Crystal & Symmetry & Functional & Average QTAIM charge of Sc [e] & Average QTAIM charge of Co [e] & Average QTAIM charge of Ni [e] & Average QTAIM charge of Ga [e] \\
\hline
Sc4Co2NiGa & R-3m & r²SCAN & 1.46 & -1.34 & -1.64 & -1.51 \\